Simulation summary

## YFe2Al10 in Cmcm
GGA-PBEsol results
density: 3.94 g/cm³
states at Fermi level: 0.32 per eV per atom

## KCdAs3O6 in P3c1, No. 158
r²SCAN results
density: 4.11 g/cm³
energy above competing phases: 91 meV/atom
cohesive energy: 3.86 eV/atom

## NbS2 (niobium disulfide) in P-3m1, No. 164
r²SCAN results
density: 4.27 g/cm³
energy above competing phases: 12 meV/atom
cohesive energy: 5.31 eV/atom
states at Fermi level: 0.39 per eV per atom
experiment: NbS2 (phase not stated): density 4.6 g/cm³, cohesive energy 5.68 eV per atom

## YCl in P63/mmc
r²SCAN results
density: 4.65 g/cm³
energy above competing phases: 278 meV/atom
cohesive energy: 4.24 eV/atom
states at Fermi level: 0.19 per eV per atom